Calculated properties

r²SCAN gives hcp Dy (space group P63/mmc, hexagonal) a net non-4f magnetic moment of 0.60 μB per formula unit, a μ₀M (excl. 4f moments) of 0.22 T and a degree of spin polarisation at the Fermi energy in per cent (4f moments omitted) of -1.